{"formula": "SnS2", "sg": "Cmc21", "xc": "rev-vdW-DF2", "volume [Å³/atom]": 23.1}
{"formula": "RbMnVBr6", "sg": "P312", "case": "(11-20) surface, 13.3 Å film", "xc": "HSE06 hybrid DFT", "ionization potential [eV]": 7.31}
{"formula": "Al9MoNbTa", "sg": "Cm, no. 8", "case": "neutral Nb-on-Al antisite (Nb_Al) (next to 8 Al, 2 Mo and 2 Ta), 36-atom supercell, elemental reference states", "xc": "r2SCAN+rVV10", "remark": "doubtful: it includes the strain energy of another functional's geometry", "formation energy [eV]": 0.84}
{"formula": "BaHO2V", "sg": "P4/mmm, no. 123", "case": "neutral interstitial O (O_i), 30-atom supercell, elemental reference states", "xc": "DFT (PBEsol)", "formation energy [eV]": -2.49}
{"formula": "AlAsZr4", "sg": "P4/mcc, no. 124", "case": "(101) slab, film thickness 4.2 Å", "xc": "DFT (PBEsol)", "surface energy [J/m2]": 1.82}
{"formula": "NaRbS", "sg": "P4/nmm, no. 129", "case": "(100) slab, film thickness 9.3 Å", "xc": "DFT (PBEsol)", "theoretical band gap [eV]": 1.90}
{"formula": "HfPtSc", "sg": "Pnma, no. 62", "case": "neutral Sc-on-Pt antisite (Sc_Pt), 24 atoms/cell", "xc": "r2SCAN meta-GGA", "density of states within about 0.4 eV of the Fermi level [states/eV per atom]": 0.764}
{"formula": "C2N3Ta4W", "sg": "Cm, no. 8", "case": "neutral C-on-N antisite (C_N) (site 1 of 3), 30-atom supercell, elemental reference states", "xc": "HSE06 hybrid DFT", "remark": "doubtful: it includes the strain energy of another functional's geometry", "formation energy [eV]": 2.13}
{"formula": "Al2Cu3Y", "sg": "P6/mmm, no. 191", "xc": "r2SCAN+SOC", "density of states within about 0.4 eV of the Fermi level [states/eV per atom]": 0.421}
{"formula": "FeV11", "sg": "C2/m, no. 12", "case": "neutral vanadium-site vacancy (v_V) (site 2 of 5), supercell size: 24 atoms, chemical potential limit: Fe-rich", "xc": "DFT (PBEsol)", "formation energy [eV]": 2.86}
{"formula": "Al6ScTi", "sg": "P4/mmm, no. 123", "case": "neutral Ti-site vacancy (V_Ti), 64-atom supercell, elemental reference states", "xc": "DFT (PBEsol)", "formation energy [eV]": 1.51}
{"formula": "Al5Co4Fe", "sg": "P4/mmm, no. 123", "case": "(110) slab, film thickness 8.0 Å", "xc": "DFT (PBEsol)", "theoretical band gap [eV]": 0.00}
{"formula": "AlNiW", "sg": "Cmmm, no. 65", "xc": "PET-OMat-S (machine-learned potential)", "remark": "doubtful: it relaxed to a cell whose proportions differ from the given one's by over 8%", "shear modulus (Hill average) [GPa]": 65.42, "Young's modulus (Hill average) [GPa]": 176.7, "Poisson's ratio (Hill average)": 0.350, "longitudinal speed of sound in a polycrystal [km/s]": 5.119, "transverse speed of sound in a polycrystal [km/s]": 2.458, "elastic Debye temperature [K]": 343.2}
{"formula": "Ag4CuMg5", "sg": "P4/mmm, no. 123", "case": "(101) slab, film thickness 12.6 Å", "xc": "DFT (PBEsol)", "work function [eV]": 3.79}
{"formula": "TiTa2Mo6", "sg": "P-31m", "case": "Mn substituting for Mo, 1 in 18", "xc": "HSE06 hybrid DFT", "substitution energy [eV]": 2.23}
{"formula": "anti-rutile NTi2", "case": "(110) slab, film thickness 10.4 Å", "xc": "HSE06 hybrid DFT", "work function [eV]": 3.58}
{"formula": "Al2Cu5Ni", "sg": "P4/mmm, no. 123", "case": "neutral Cu-on-Al antisite (Cu_Al) (next to 8 Cu and 4 Ni), 32-atom supercell, elemental reference states", "xc": "DFT (PBEsol)", "formation energy [eV]": 1.25}
{"formula": "MgBeZnTe3", "sg": "P3m1", "case": "(11-20) surface, 4.2 Å film", "xc": "MS0", "electron affinity [eV]": 3.40}
{"formula": "GeNiY2", "sg": "P21/m, no. 11", "case": "(010) slab, film thickness 4.1 Å", "xc": "HISS", "remark": "doubtful: this k-mesh is coarse for a metal", "electron affinity [eV]": 2.63}
{"formula": "Hf4N7Zr3", "sg": "C2/m, no. 12", "case": "neutral Zr-site vacancy (V_Zr) (site 1 of 2), 42 atoms/cell", "xc": "N12", "density of states within about 0.4 eV of the Fermi level [states/eV per atom]": 0.295}
{"formula": "Hf4N5", "sg": "I4/m, no. 87", "xc": "MACE-MPA-0 (machine-learned potential)", "elastic constant C44 [GPa]": 138.4, "highest zone-centre vibration of the computed cell [cm⁻¹]": 536.9, "Poisson's ratio (Hill average)": 0.244, "longitudinal speed of sound in a polycrystal [km/s]": 5.647, "transverse speed of sound in a polycrystal [km/s]": 3.287, "elastic Debye temperature [K]": 465.9}
{"formula": "ScAlGe", "sg": "Cmcm", "case": "(010) surface, 4.9 Å film", "xc": "MVS", "remark": "doubtful", "work function [eV]": 3.45}
{"formula": "NbO4Sr2", "sg": "I4/mmm, no. 139", "xc": "HSE06 hybrid DFT", "density of states within about 0.2 eV of the Fermi level [states/eV per atom]": 0.329}
{"formula": "AsS2Sc3", "sg": "C2/m, no. 12", "xc": "r2SCAN meta-GGA", "volume [Å³/atom]": 18.7}
{"formula": "Al2BGaLi4Se8", "sg": "C2, no. 5", "xc": "DFT (PBEsol)", "remark": "doubtful: it relaxed to a cell whose proportions differ from the given one's by over 8%", "electron effective mass [m_e]": 0.38}
{"formula": "BiCsN", "sg": "C2/m, no. 12", "case": "C atom occupying a N lattice site (C_N), sublattice concentration 1/8", "xc": "DFT (PBEsol)", "substitution energy [eV]": -0.02}
{"formula": "Cd4Cs2KRbSb4", "sg": "C2/m, no. 12", "xc": "DFT (PBEsol)", "density [g/cm³]": 4.947, "mean distance to the nearest neighbour [Å]": 3.148, "lattice constant a [Å]": 23.71, "lattice constant b [Å]": 4.821, "lattice constant c [Å]": 8.323, "β of the conventional cell [°]": 110.5}
{"formula": "CoIr8", "sg": "I4/mmm, no. 139", "case": "(110) slab, film thickness 11.4 Å", "xc": "r2SCAN+rVV10", "density of states within about 0.2 eV of the Fermi level [states/eV per atom]": 1.077}
{"formula": "orthorhombic PtSi", "case": "Pd atom occupying a Si lattice site (Pd_Si), sublattice concentration 1/16", "xc": "r2SCAN meta-GGA", "substitution energy [eV]": -0.01}
{"formula": "PbBi3Fe3TiO12", "sg": "P1", "case": "neutral O vacancy (site 6 of 12), 40-atom cell", "xc": "r2SCAN meta-GGA", "remark": "not the ground state", "largest shift of a host atom [Å]": 0.226}
{"formula": "Ga2SeSi", "sg": "I-42d, no. 122", "xc": "DFT (PBEsol)", "electron effective mass [m_e]": 0.07}
{"formula": "GeO2", "sg": "C2/m, no. 12", "case": "(001) slab, film thickness 10.6 Å", "xc": "r2SCAN+rVV10", "surface energy [J/m2]": 0.94}